Simulation summary

[r²SCAN] Ni16OS15 in P-6m2, #187: net magnetic moment μ = 0.00 μB per atom
[r²SCAN] Mn4CoGa3 in Im-3m, #229: net magnetic moment μ = 2.02 μB per atom
[r2SCAN+rVV10] Y2S3 in P-4m2: net magnetic moment μ = 0.00 μB per atom
[r²SCAN] MgVO2 in P2/c: net magnetic moment μ = 0.00 μB per atom
[r²SCAN] BiInO3 in Pnma: net magnetic moment μ = 0.00 μB per atom
[r²SCAN] Ag2InGe in P63/mmc, #194: net magnetic moment μ = 0.00 μB per atom
[r2SCAN+rVV10] Ag4PtSe3 in P-1, #2: net magnetic moment μ = 0.00 μB per atom
[r²SCAN] HfTi2Cr3Ge3 in Amm2: net magnetic moment μ = 0.61 μB per atom